Task: estimate the PBEsol (partly with r²SCAN force constants) + T-matrix and Boltzmann transport result for $\mathrm{Mo_{Zn}}$ in ZnO (q = +4, defect density 1×10²⁰ cm⁻³, without phonon-carrier scattering, orientational average) (remark: the same calculation in r2SCAN missed its lab check on dopants that give free carriers; the defect's scattering is probably a little low; the change in the bonds probably reaches beyond the atoms calculated; rough, as a distortion around the defect is nearly unstable).
Answer: phonon thermal conductivity k$_{ph}$ at 300 K for a Casimir length of 20 nm 6.39 W m-1 K-1, phonon thermal conductivity k$_{ph}$ at 300 K for a Casimir length of 100 nm 9.19 W m-1 K-1 and phonon thermal conductivity k$_{ph}$ at 300 K for a Casimir length of 1000 nm 12.5 W m-1 K-1

Q: What does HSE06 (partly with r²SCAN force constants) + T-matrix and Boltzmann transport give for $\mathrm{Cl_{C}}$ in 3C-SiC (defects of charge +3 at 1 × 10²⁰ cm⁻³, no scattering by free electrons or holes) (remark: the same calculation in r2SCAN missed its lab check on dopants that give free carriers; the defect's scattering is probably a little low; may not be converged in the phonon mesh; from a small supercell, whose images affect the defect strongly)?
A: The phonon thermal conductivity k$_{ph}$ at 300 K for a Casimir length of 20 nm is 29.2 W m-1 K-1, the phonon thermal conductivity k$_{ph}$ at 300 K for a Casimir length of 100 nm is 62.7 W m-1 K-1 and the phonon thermal conductivity k$_{ph}$ at 300 K for a Casimir length of 1000 nm is 118 W m-1 K-1.

Q: What does PBEsol (partly with r²SCAN force constants) + T-matrix and Boltzmann transport give for $\mathrm{P_{i}}$ in sapphire (Al$_{2}$O$_{3}$) (q = +3, w/o free-carrier scattering, directional avg.) (remark: the same calculation in r2SCAN missed its lab check on dopants that give free carriers; the defect's scattering is probably a little low)?
A: The phonon thermal conductivity at 300 K and a defect density of 1 × 10¹⁷ cm⁻³ is 36.4 W m-1 K-1, the κ$_{lat}$(300 K) at a defect concentration of 1×10¹⁸ cm⁻³ is 36.2 W m-1 K-1, the k$_{L}$ (300 K, defect conc. 1e19 cm⁻³) is 34.5 W m-1 K-1, the phonon thermal conductivity at 300 K and a defect density of 1 × 10²⁰ cm⁻³ is 25.7 W m-1 K-1 and the phonon thermal conductivity at 300 K and a defect density of 1 × 10²¹ cm⁻³ is 13.2 W m-1 K-1.

Q: What does r²SCAN + T-matrix and Boltzmann transport give for Ge on Ga's site in ZnInGaO4 (space group R3m) (ordered model, charge +1, no free-carrier scattering, 1e20 defects/cm³, averaged over directions) (remark: this method missed its lab check on dopants that give free carriers; the defect's scattering is probably a little low; the real, disordered material conducts heat much less well)?
A: The LTC at 300 K with the defect modelled solely by changes in interatomic force constants is 24.3 W m-1 K-1.

Q: What does HSE06 (partly with r²SCAN force constants) + T-matrix and Boltzmann transport give for $\mathrm{Ge_{Be}}$ in wurtzite BeO (defects of charge +2 at 1 × 10²⁰ cm⁻³, no scattering by free electrons or holes) (remark: the same calculation in r2SCAN missed its lab check on dopants that give free carriers; the defect's scattering is probably a little low)?
A: The lattice thermal conductivity perpendicular to the c axis at 300 K is 158 W m-1 K-1 and the phonon thermal conductivity parallel to the c-axis at T = 300 K is 156 W m-1 K-1.

Task: estimate the PBEsol (partly with r²SCAN force constants) + T-matrix and Boltzmann transport result for $\mathrm{C_{Ga}}$ in corundum-type Ga$_{2}$O$_{3}$ (1E20 defects/cm3 of charge +1, C relaxes away from the ideal site, no phonon scattering by carriers, direction-averaged) (remark: the same calculation in r2SCAN missed its lab check on dopants that give free carriers; the defect's scattering is probably a little low).
Answer: phonon thermal conductivity k$_{ph}$ at 300 K for a Casimir length of 20 nm 4.88 W m-1 K-1, phonon thermal conductivity k$_{ph}$ at 300 K for a Casimir length of 100 nm 7.10 W m-1 K-1 and phonon thermal conductivity k$_{ph}$ at 300 K for a Casimir length of 1000 nm 10.2 W m-1 K-1

Q: What does HSE06 (partly with r²SCAN force constants) + T-matrix and Boltzmann transport give for As on N's site in wurtzite GaN (space group P63mc) (neutral, averaged over directions) (remark: the same calculation in r2SCAN missed its lab check)?
A: The phonon thermal conductivity at 300 K and a defect density of 1 × 10¹⁷ cm⁻³ is 238 W m-1 K-1, the κ$_{lat}$(300 K) at a defect concentration of 1×10¹⁸ cm⁻³ is 235 W m-1 K-1, the k$_{L}$ (300 K, defect conc. 1e19 cm⁻³) is 208 W m-1 K-1, the phonon thermal conductivity at 300 K and a defect density of 1 × 10²⁰ cm⁻³ is 127 W m-1 K-1 and the phonon thermal conductivity at 300 K and a defect density of 1 × 10²¹ cm⁻³ is 50.7 W m-1 K-1.

Q: What does r²SCAN + T-matrix and Boltzmann transport give for $\mathrm{Al_{i}}$ in zinc-blende BP (space group F$\bar{4}$3m) (defects of charge +3, ignoring scattering from mobile carriers) (remark: this method missed its lab check on dopants that give free carriers)?
A: The phonon thermal conductivity at 300 K and a defect density of 1 × 10¹⁷ cm⁻³ is 472 W m-1 K-1, the κ$_{lat}$(300 K) at a defect concentration of 1×10¹⁸ cm⁻³ is 465 W m-1 K-1, the k$_{L}$ (300 K, defect conc. 1e19 cm⁻³) is 410 W m-1 K-1, the phonon thermal conductivity at 300 K and a defect density of 1 × 10²⁰ cm⁻³ is 241 W m-1 K-1 and the phonon thermal conductivity at 300 K and a defect density of 1 × 10²¹ cm⁻³ is 96.5 W m-1 K-1.

Task: estimate the r²SCAN + T-matrix and Boltzmann transport result for interstitial As in wurtzite AlN (space group P63mc) (charge -1, no free-carrier scattering, 1e20 defects/cm³, averaged over directions) (remark: this method missed its lab check on dopants that give free carriers; the defect's scattering is probably a little low; rough, as an atom is too loosely held to be harmonic).
Answer: κ$_{L}$ (300 K, massless defect, IFC perturbation only) 81.3 W m-1 K-1

Q: What does r²SCAN + T-matrix and Boltzmann transport give for Zn on Si's site in β-Si3N4 (space group P63/m) (charge -2, no free-carrier scattering, averaged over directions) (remark: this method missed its lab check on dopants that give free carriers; the defect's scattering is probably a little low; may not be converged in the phonon mesh; rough, as it's largely extrapolated to long waves; this method makes the pure crystal's conductivity far too high)?
A: The phonon thermal conductivity at 300 K and a defect density of 1 × 10²¹ cm⁻³ is 31.3 W m-1 K-1.

Q: What does HSE06 (partly with r²SCAN force constants) + T-matrix and Boltzmann transport give for Ca on Ga's site in zinc-blende GaAs (space group F-43m) (charge -1, no free-carrier scattering) (remark: the same calculation in r2SCAN missed its lab check on dopants that give free carriers; the defect's scattering is probably a little low; from a small supercell, whose images affect the defect strongly)?
A: The phonon thermal conductivity at 300 K and a defect density of 1 × 10¹⁷ cm⁻³ is 46.0 W m-1 K-1, the κ$_{lat}$(300 K) at a defect concentration of 1×10¹⁸ cm⁻³ is 44.4 W m-1 K-1, the k$_{L}$ (300 K, defect conc. 1e19 cm⁻³) is 37.2 W m-1 K-1, the phonon thermal conductivity at 300 K and a defect density of 1 × 10²⁰ cm⁻³ is 22.1 W m-1 K-1 and the phonon thermal conductivity at 300 K and a defect density of 1 × 10²¹ cm⁻³ is 8.67 W m-1 K-1.

Task: estimate the HSE06 (partly with r²SCAN force constants) + T-matrix and Boltzmann transport result for $\mathrm{Nb_{Si}}$ in Si (q = -1, 2S = 2, no scattering by free electrons or holes) (remark: the same calculation in r2SCAN missed its lab check on dopants that give free carriers; leaves out scattering by the defect's spin or reorientation; from a small supercell, whose images affect the defect strongly).
Answer: phonon thermal conductivity at 300 K and a defect density of 1 × 10¹⁷ cm⁻³ 173 W m-1 K-1, κ$_{lat}$(300 K) at a defect concentration of 1×10¹⁸ cm⁻³ 165 W m-1 K-1, k$_{L}$ (300 K, defect conc. 1e19 cm⁻³) 134 W m-1 K-1 and phonon thermal conductivity at 300 K and a defect density of 1 × 10²⁰ cm⁻³ 70.7 W m-1 K-1